Simulation summary

We ran r2SCAN meta-GGA on CeMgCu2 (space group P63/mmc) and found that its average Bader charge of Ce is 1.24 e, its average Bader charge of Mg is 1.37 e and its average Bader charge of Cu is -1.30 e.
When Sr2NiSbO6 (space group #12) is calculated with r2SCAN+U, the average Bader charge of Sr is 1.63 e, the average Bader charge of Ni is 1.51 e, the average Bader charge of Sb is 3.04 e and the average Bader charge of O is -1.30 e.
We ran r2SCAN meta-GGA on Ba2Au6GaGe (space group #71) and found that its average Bader charge of Ba is 1.43 e, its average Bader charge of Au is -0.66 e, its average Bader charge of Ga is 0.63 e and its average Bader charge of Ge is 0.45 e.
When FeSn2 (iron distannide) (space group #225) is calculated with r2SCAN meta-GGA, the average Bader charge of Fe is -0.01 e and the average Bader charge of Sn is 0.01 e.
When NaTlS2O7 (space group P-1) is calculated with r2SCAN meta-GGA, the average Bader charge of Na is 0.91 e, the average Bader charge of Tl is 0.89 e, the average Bader charge of S is 3.98 e and the average Bader charge of O is -1.39 e.
We ran r2SCAN+rVV10 on C18H14F4N2O2 (space group P-1) and found that its average Bader charge of C is 0.32 e, its average Bader charge of H is 0.15 e, its average Bader charge of O is -1.22 e, its average Bader charge of N is -1.33 e and its average Bader charge of F is -0.68 e.
We ran r2SCAN+rVV10 on LaAg3(CN)6·3H2O (space group #193) and found that its average Bader charge of Ag is 0.46 e, its average Bader charge of La is 2.35 e, its average Bader charge of C is 0.86 e, its average Bader charge of O is -1.25 e, its average Bader charge of N is -1.49 e and its average Bader charge of H is 0.63 e.
When CaCo3Si2 (space group #191) is calculated with r2SCAN meta-GGA, the average Bader charge of Ca is 1.36 e, the average Bader charge of Co is -0.52 e and the average Bader charge of Si is 0.10 e.
We ran r2SCAN meta-GGA on MgMnSn4 (space group #140) and found that its average Bader charge of Mg is 1.54 e, its average Bader charge of Mn is 0.12 e and its average Bader charge of Sn is -0.42 e.
We ran r2SCAN meta-GGA on WMo3B4 (space group #38) and found that its average Bader charge of W is 0.80 e, its average Bader charge of Mo is 0.75 e and its average Bader charge of B is -0.76 e.
When K2AgCuF6 (space group #225) is calculated with r2SCAN+U, the average Bader charge of K is 0.91 e, the average Bader charge of Ag is 1.02 e, the average Bader charge of Cu is 1.59 e and the average Bader charge of F is -0.74 e.
When Mo3Fe (space group Cmmm) is calculated with r2SCAN meta-GGA, the average Bader charge of Mo is 0.02 e and the average Bader charge of Fe is -0.07 e.
We ran r2SCAN+rVV10 on CsAm2Cl8 (space group C2/m) and found that its average Bader charge of Cs is 0.88 e, its average Bader charge of Am is 2.11 e and its average Bader charge of Cl is -0.64 e.
We ran r2SCAN meta-GGA on CuAuTeSe3 (space group #11) and found that its average Bader charge of Cu is 0.38 e, its average Bader charge of Au is -0.05 e, its average Bader charge of Te is 0.03 e and its average Bader charge of Se is -0.12 e.
We ran r2SCAN meta-GGA on Sr2PdAuIn4 (space group #38) and found that its average Bader charge of Sr is 1.37 e, its average Bader charge of Pd is -1.07 e, its average Bader charge of Au is -1.31 e and its average Bader charge of In is -0.09 e.
We ran r2SCAN+rVV10 on Cs3SbAt (space group #12) and found that its average Bader charge of Cs is 0.70 e, its average Bader charge of Sb is -1.30 e and its average Bader charge of At is -0.81 e.
We ran r2SCAN meta-GGA on Y8PdCu2 (space group #12) and found that its average Bader charge of Y is 1.04 e, its average Bader charge of Pd is -3.05 e and its average Bader charge of Cu is -2.65 e.
When Ag2O3 (space group Fdd2) is calculated with r2SCAN meta-GGA, the average Bader charge of Ag is 1.24 e and the average Bader charge of O is -0.83 e.
We ran r2SCAN meta-GGA on Y5Pd4Pt (space group #123) and found that its average Bader charge of Y is 1.67 e, its average Bader charge of Pd is -1.63 e and its average Bader charge of Pt is -1.86 e.
We ran r2SCAN+rVV10 on K2Cd2SeS2 (space group C2/m) and found that its average Bader charge of K is 0.82 e, its average Bader charge of Cd is 0.84 e, its average Bader charge of Se is -1.13 e and its average Bader charge of S is -1.10 e.
When Ce8Re13B12 (space group #166) is calculated with r2SCAN meta-GGA, the average Bader charge of Ce is 1.26 e, the average Bader charge of Re is -0.26 e and the average Bader charge of B is -0.56 e.
When K2RhBr2Cl4 (space group #139) is calculated with r2SCAN+rVV10, the average Bader charge of K is 0.88 e, the average Bader charge of Rh is 1.03 e, the average Bader charge of Br is -0.34 e and the average Bader charge of Cl is -0.52 e.
When Ba3CaLa2Te6 (space group #12) is calculated with r2SCAN+rVV10, the average Bader charge of Ba is 1.31 e, the average Bader charge of Ca is 1.46 e, the average Bader charge of La is 1.64 e and the average Bader charge of Te is -1.44 e.
When FeNi2Ir3 (space group #12) is calculated with r2SCAN meta-GGA, the average Bader charge of Fe is 0.73 e, the average Bader charge of Ni is 0.22 e and the average Bader charge of Ir is -0.39 e.